Calculated properties

1. NaLi₂AgSr₂S₄ (Cm): PET-OMat-S (machine-learned potential) incompressibility 43 GPa
2. HfTiNbZn (P4mm): SevenNet-l3i5 (machine-learned potential) incompressibility 118 GPa
3. AgLi₂LaP₂ (P3̄m1): GGA-PBEsol incompressibility 70 GPa
4. CaMg₂Se₃ (P3̄m1): MACE-MPA-0+D3(BJ) (machine-learned potential) incompressibility 63 GPa
5. Lu₂RhNi (P4/mmm): PET-OMat-S (machine-learned potential) incompressibility 106 GPa
6. Mn₈FeCoGa₂ (P1̄): PET-OMat-S (machine-learned potential) incompressibility 90 GPa
7. CaIn₂Te₄ (I4/m): GGA-PBEsol incompressibility 17 GPa
8. SrCa2Zn2P4 (C2/m): GGA-PBEsol incompressibility 63 GPa
9. BaSrBr₂I₂ (Imma): GGA-PBEsol incompressibility 27 GPa
10. HfTi₃C₂N₂ (I4/mmm): GGA-PBEsol incompressibility 274 GPa
11. W₃V (Cmmm): SevenNet-l3i5 (machine-learned potential) incompressibility 313 GPa
12. Ti2HfC3 (Immm): HSE06 hybrid DFT incompressibility 261 GPa
13. Ba2Ga4Se3STe4 (Pm): GGA-PBEsol incompressibility 27 GPa
14. Ta2WMoP4 (P3m1): PET-OMAD-S (machine-learned potential) incompressibility 211 GPa
15. EuSrSb₂As₂ (Pm): MACE-MPA-0 (machine-learned potential) incompressibility 35 GPa
16. Sb6O8S (R-3): r2SCAN meta-GGA incompressibility 36 GPa